First-principles data

When the reaction O-H* + Ru(EtCp)2 → O-Ru(EtCp)* + EtCpH (Ru(EtCp)2 = bis(ethylcyclopentadienyl)ruthenium) at a full inhibitor layer of butylphosphonic acid (bound by BuPO3H2 + OH* → PC4H10O3* + H2O; 4.7 per nm²), less one molecule per cell, on amorphous Ta2O5 with 4.7 OH/nm² (1.27 nm² cell) is calculated with rev-vdW-DF2//r2SCAN+rVV10 (remark: not checked against measurements; one patch of a glass that a learned potential made; the reference layer relaxed to a lower form; the slab has a lower form), the reaction energy (from the separated reactants to the adsorbed products) is 1.86 eV.
When the reaction Br* + H* → HBr(g) (recombinative desorption) at an atom of a step's edge and a top atom bonded to it (C-Br and Si-H) on otherwise H-covered 4H-SiC(0001) with bilayer steps (2.62 nm² cell) is calculated with HSE06-D3(BJ)//r2SCAN+rVV10 with a ωB97M-V cluster correction (remark: not checked against measurements), the reaction energy (to the separated products) is 2.07 eV.
When MoOBr4* decomposition to MoBr4* + O* over Mo/N-terminated β-Mo2N(001) is calculated with RPBE//rev-vdW-DF2 (remark: this method puts whole depositions too far uphill), the reaction energy (each species adsorbed separately) is -0.12 eV.
When the reaction N-H* + MoOF4 → N-MoOF3* + HF at a full inhibitor layer of acetylacetone (enol) (bound by Hacac + NH2* → C5H7O2* + NH3; 3.4 per nm²) on amorphous Si3N4 with 4.3 NH2 and 4.3 NH per nm² (1.16 nm² cell) is calculated with optB88-vdW//r2SCAN+rVV10 (remark: not checked against measurements; its edge-sharing tetrahedra may be unusually reactive; one patch of a glass that a learned potential made; the slab has a lower form), the reaction energy (from the separated reactants to the adsorbed products) is 0.39 eV and the reaction energy (from the separated reactants to the separated products) is 0.69 eV.
When CH3CH(CH3)OH* dissociation to CH3CH(CH2)OH* + H* at the (110) surface of molybdenum is calculated with RPBE//rev-vdW-DF2 (remark: not checked against measurements), the reaction energy (each species adsorbed separately) is -0.16 eV.
When CH3N(CH)NH2* → CH3NCH* + NH2* on Ni(111) is calculated with optB88-vdW//rev-vdW-DF2 (remark: not checked against measurements), the reaction energy (each species adsorbed separately) is -1.41 eV.
When the reaction Si-H* + SnCl4 → Si-Cl* + SnHCl3 on H-passivated Si(110) with a single H bonded to every outermost Si atom (1.25 nm² cell) is calculated with rev-vdW-DF2//r2SCAN+rVV10 (remark: not checked against measurements), the reaction energy (from the separated reactants to the adsorbed products) is -0.48 eV, the reaction energy (from the separated reactants to the separated products) is -0.22 eV and the desorption energy of the gaseous product is 0.25 eV.
We ran r2SCAN+rVV10//rev-vdW-DF2 on the reaction cyclo[CCHCH(O)CH2CH2CH]* → cyclo[CCCH2CH2CH(O)CH]* + H* on W(110) (remark: not checked against measurements) and found that its reaction energy (each species adsorbed separately) is -1.08 eV.
When the reaction Ir(hfac)(CO)2* + O* → Ir(CF3C(O)CC(CF3)O)(CO)2* + OH* on Ir(211) (hfac: hexafluoroacetylacetonate) is calculated with rev-vdW-DF2 (remark: this method puts whole depositions too far uphill), the reaction energy (each species adsorbed separately) is 0.16 eV.
When the reaction O-H* + Ta(NMe2)5 → O-Ta(NMe2)4* + HNMe2 (Ta(NMe2)5 = pentakis(dimethylamido)tantalum) at a full inhibitor layer of acetic acid (bound by AcOH + OH* → C2H3O2* + H2O; 3.4 per nm²), less one molecule per cell, on amorphous SiO2 with 4.1 OH per nm² (1.45 nm² cell) is calculated with r2SCAN+rVV10 (remark: not checked against measurements; one patch of a glass that a learned potential made; the slab has a lower form), the reaction energy (from the separated reactants to the adsorbed products) is -0.62 eV and the reaction energy (from the separated reactants to the separated products) is -1.27 eV.
When the reaction SiCH3* → CH3* + Si* on Si-terminated NiSi2(111) is calculated with r2SCAN+rVV10//rev-vdW-DF2 (remark: not checked against measurements), the reaction energy (each species adsorbed separately) is -0.48 eV.
We ran r2SCAN+rVV10//rev-vdW-DF2 on CCHCHC* dissociation into CHCHC* and C* on Ru(10-11) (remark: not checked against measurements) and found that its reaction energy (each species adsorbed separately) is -0.33 eV.